Simulation summary

[scalar-relativistic r²SCAN] single gas-phase pair of neutral S and Ar atoms, lowest electronic state found, interaction energy divided by the bare nuclear Coulomb repulsion (remark: not checked against measurements): screening function (0.15 Å apart) = 0.370, screening function (0.2 Å apart) = 0.283, screening function (0.25 Å apart) = 0.224, screening function (0.3 Å apart) = 0.185, screening function (0.35 Å apart) = 0.153, screening function (0.4 Å apart) = 0.124
[scalar-relativistic r²SCAN] an isolated pair of neutral K and Au atoms, lowest electronic state found, the interaction energy over the bare nuclei's repulsion (remark: not checked against measurements): screening function (2.2 Å apart) = -0.000142, screening function (2.4 Å apart) = -0.000252
[scalar-relativistic r²SCAN] single gas-phase pair of neutral Fe and Ni atoms, lowest electronic state found, interaction energy divided by the bare nuclear Coulomb repulsion (remark: not checked against measurements): screening function (0.25 Å apart) = 0.186, screening function (0.3 Å apart) = 0.144, screening function (0.35 Å apart) = 0.115, screening function (0.4 Å apart) = 0.0925, screening function (0.45 Å apart) = 0.0713, screening function (0.5 Å apart) = 0.0551
[scalar-relativistic r²SCAN] single gas-phase pair of neutral Sr and Pt atoms, lowest electronic state found, interaction energy divided by the bare nuclear Coulomb repulsion (remark: not checked against measurements; lacks spin-orbit coupling, which matters here): screening function (1.1 Å apart) = 0.00378, screening function (1.2 Å apart) = 0.00256, screening function (1.3 Å apart) = 0.00172, screening function (1.4 Å apart) = 0.00112, screening function (1.5 Å apart) = 0.000705, screening function (1.6 Å apart) = 0.000411
[scalar-relativistic r²SCAN] single gas-phase pair of neutral Ba and Pt atoms, lowest electronic state found, interaction energy divided by the bare nuclear Coulomb repulsion (remark: not checked against measurements): screening function (0.4 Å apart) = 0.0578, screening function (0.45 Å apart) = 0.0454, screening function (0.5 Å apart) = 0.0365, screening function (0.6 Å apart) = 0.0243, screening function (0.7 Å apart) = 0.0163, screening function (0.8 Å apart) = 0.0112
[scalar-relativistic r²SCAN] single gas-phase pair of neutral Ne and Y atoms, lowest electronic state found, interaction energy divided by the bare nuclear Coulomb repulsion (remark: not checked against measurements): screening function (3 Å apart) = 3.89e-05, screening function (3.25 Å apart) = 2.19e-05
[scalar-relativistic r²SCAN] an isolated pair of neutral H and Ar atoms, lowest electronic state found, the interaction energy over the bare nuclei's repulsion (remark: not checked against measurements): screening function (0.05 Å apart) = 0.719, screening function (0.07 Å apart) = 0.646, screening function (0.1 Å apart) = 0.553, screening function (0.125 Å apart) = 0.489, screening function (0.15 Å apart) = 0.436, screening function (0.2 Å apart) = 0.357
[scalar-relativistic r²SCAN] single gas-phase pair of neutral Si and Tl atoms, lowest electronic state found, interaction energy divided by the bare nuclear Coulomb repulsion (remark: not checked against measurements): screening function (0.6 Å apart) = 0.0342, screening function (0.7 Å apart) = 0.0240, screening function (0.8 Å apart) = 0.0171, screening function (0.9 Å apart) = 0.0120